First-principles data

## C1 O1 Sc2 (R3̄m), biaxially strained by -0.8% in the (0001) plane
LDA results
N(E) within ~0.2 eV of EF: 0.094 states/eV per atom

## Ru3 Si3 V1 Zr2 (Amm2), +5.4% shear deformation between [100] and [010]
RPBE results
N(E) within ~0.2 eV of EF: 0.615 states/eV per atom
spin polarisation of the electronic states near the Fermi level: 24.51 %
largest local spin magnetic moment μ_spin: 1.079 μ_B

## Si2 Sn1 (Fm3̄m)
PBE results
N(E) within ~0.2 eV of EF: 0.618 states/eV per atom
average Fermi velocity: 10.48 10⁵ m/s
total-energy difference E − E_P3m1: 587.4 meV per atom

## NbW2Si6 (C222)
revTPSS results
N(E) within ~0.2 eV of EF: 0.249 states/eV per atom

## ZnSnN2 (P-6m2)
LDA (VWN) results
N(E) within ~0.2 eV of EF: 0.267 states/eV per atom

## Ga5 Mg1 (P6̄m2)
LDA results
N(E) within ~0.2 eV of EF: 0.395 states/eV per atom

## Al1 C1 Nb1 Ti1 (P6̄m2), biaxially strained by +0.5% in the (0001) plane
optB88-vdW results
N(E) within ~0.2 eV of EF: 0.356 states/eV per atom
strain energy: 0.721 meV per atom
mean in-plane normal stress in the tension-positive convention: 1.610 GPa

## Al5 Cd3 (P2/m)
PBEsol results
N(E) within ~0.2 eV of EF: 0.383 states/eV per atom

## Nb1 P1 (P6̄m2)
AM05 results
N(E) within ~0.2 eV of EF: 0.245 states/eV per atom
average Fermi velocity: 3.156 10⁵ m/s

## gamma-TiAl
revTPSS results
N(E) within ~0.2 eV of EF: 0.854 states/eV per atom
average Fermi velocity: 3.886 10⁵ m/s

## Bi2 Fe1 Mn1 O6 (R3), biaxially strained by +2% in the (0001) plane
LDA results
N(E) within ~0.2 eV of EF: 0.416 states/eV per atom
spin polarisation of the electronic states near the Fermi level: -97.22 %
largest local spin magnetic moment μ_spin: 3.497 μ_B

## Ag1 Au1 (P6̄m2)
PBEsol results
N(E) within ~0.2 eV of EF: 0.299 states/eV per atom

## B2 Co1 Fe1 (Pmn2₁), biaxially strained by +0.75% in the (001) plane
PBE results
N(E) within ~0.2 eV of EF: 0.600 states/eV per atom
spin polarisation of the electronic states near the Fermi level: -66.26 %
largest local spin magnetic moment μ_spin: 1.276 μ_B
strain energy: 1.272 meV per atom
mean in-plane normal stress in the tension-positive convention: 3.579 GPa

## ZnGeAs2 (R3m)
LDA results
N(E) within ~0.2 eV of EF: 0.168 states/eV per atom
average Fermi velocity: 4.723 10⁵ m/s

## Ir1 Si2 V1 (Pmc2₁), biaxially strained by -3% in the (001) plane
TPSS results
N(E) within ~0.2 eV of EF: 0.518 states/eV per atom

## PtPdSn8 (C222), -1% uniaxial strain along [100]
SCAN results
N(E) within ~0.2 eV of EF: 0.329 states/eV per atom